First-principles data

Calculations on the gas-phase dissociation Mo(NtBu)Me2⁺ → MoMe2⁺ + NtBu with ωB97M-V//ωB97X-D3(BJ) (remark: not checked against measurements) yield a dissociation energy at 0 K of 5.34 eV.
With ωB97M-V//ωB97X-D3(BJ), we obtain for RhCl2⁻(g) → RhCl(g) + Cl⁻(g) (remark: not checked against measurements) a dissociation energy at 0 K of 2.86 eV.
Calculations on the gas-phase dissociation NiF(dmap)⁻ → NiF + dmap⁻ (dmap: 1-dimethylamino-2-propoxo) with ωB97M-V//ωB97X-D3(BJ) (remark: not checked against measurements) yield a dissociation energy at 0 K of 3.55 eV.
Calculations on gas-phase W⁻ loss from W(N2)⁻ with N2 as the neutral fragment with ωB97M-V//ωB97X-D3(BJ) (remark: not checked against measurements; includes a large, rough spin-orbit shift; a ground state's spin is unsure; spin-contaminated) yield a dissociation energy at 0 K of 0.45 eV.
Calculations on the gas-phase dissociation SiCl3(OPh)⁻ → SiCl2(OPh)⁻ + Cl with ωB97M-V//ωB97X-D3(BJ) (remark: not checked against measurements) yield a dissociation energy at 0 K of 2.47 eV.
Calculations on the gas-phase dissociation IrH2F2⁺ (rearranged) → IrHF2⁺ + H with ωB97M-V//ωB97X-D3(BJ) (remark: not checked against measurements) yield a dissociation energy at 0 K of 3.54 eV.
With ωB97M-V//ωB97X-D3(BJ), we obtain for the gas-phase dissociation ZrCpF2⁺ → ZrCpF + F⁺ (remark: not checked against measurements) a dissociation energy at 0 K of 17.42 eV.
With ωB97M-V//ωB97X-D3(BJ), we obtain for the gas-phase dissociation GaCpCl2⁺ (rearranged) → GaCpCl + Cl⁺ (remark: not checked against measurements) a dissociation energy at 0 K of 8.59 eV.
Calculations on the gas-phase dissociation GeMe(OH)3⁺ → GeMe(OH)2⁺ + OH with ωB97M-V//ωB97X-D3(BJ) (remark: not checked against measurements) yield a dissociation energy at 0 K of 1.26 eV.
Calculations on the fragmentation of gaseous C2F5COF⁺ to CF3CFCFO⁺ and a neutral F atom (parent molecule: pentafluoropropionyl fluoride) with ωB97M-V//ωB97X-D3(BJ) (remark: not checked against measurements) yield a dissociation energy at 0 K of 2.81 eV.
With ωB97M-V//ωB97X-D3(BJ), we obtain for the gas-phase dissociation SiI(NMe2)2⁺ → SiI(NMe2) + NMe2⁺ (remark: not checked against measurements; a ground state's spin is unsure; the ion is taken intact, though it has a lower isomer) a dissociation energy at 0 K of 5.05 eV.
With ωB97M-V//ωB97X-D3(BJ), we obtain for the Fe(NO)⁻ + CO dissociation channel of gas-phase Fe(CO)(NO)⁻ (remark: not checked against measurements; spin-contaminated) a dissociation energy at 0 K of 1.19 eV.